DFT results

amorphous SiO2 with 4.1 Si-CH3 per nm², C atom (in a molecule with no bond to the surface; bonded to 3 H and C; 3.5 Å above the adsorbate-free surface's top heavy atom; one of 2 alike) of intact adsorbed (3-aminopropyl)triethoxysilane, coverage 0.69 per nm² by PBEsol ΔSCF on r²SCAN+rVV10 geometries (remark: not checked against measurements; one small patch, and a learned potential made the glass) => core-level C 1s binding-energy shift (relative to C bonded to 3 H and C in gaseous APTES) -0.24 eV